Calculated properties

* Sn$_{3}$STe$_{2}$ (I4/mmm): PET-MAD-S 1.6 (machine-learned potential) volume 30.1 A^3/atom
* SnWO$_{5}$ (Pmn2$_{1}$): GGA-PBEsol volume 14.1 A^3/atom
* AlZrCN (P4/mmm), +1.5% biaxial strain in the (001) plane: PET-OMAD-S (machine-learned potential) volume 11.3 A^3/atom
* SrHfO3 (R3m), at 10 GPa: PET-OMAD-S (machine-learned potential) volume 13.0 A^3/atom